Simulation summary

HSE06 ΔSCF on r²SCAN geometries gives the complex formed by a C substitutional on S and a missing S atom in molybdenite (MoS2) (space group P63/mmc) (2H polytype, at the measured lattice, charge 0, atom: S with 3 Mo at 2.38 to 2.42 Å, 3.3 Å from the defect) (remark: such values missed their lab check, which had only other elements) a S 2p core-level shift relative to the perfect crystal of 0.04 eV.